DFT results

Ga4PAsBi2 in Cm; DFT (PBEsol); formation energy per atom: -0.1 eV atom⁻¹